Simulation summary

Task: estimate the TASK result for ZnIn2SnO6 (space group R3).
Answer: E_onset (α = 10 μm⁻¹) 4.434 eV, optical reflectivity at a wavelength of 589 nm 9.719 %, refractive index n (λ = 589 nm) 1.906, imaginary part of the refractive index at 589 nm 0.000, refractive index n (λ = 193 nm) 2.082 and imaginary part of the refractive index at 193 nm 0.407

Task: estimate the HSE06+D3(BJ) result for C52H46O4 (space group P-1).
Answer: calculated smallest valence-to-conduction band gap at the same k-point 2.656 eV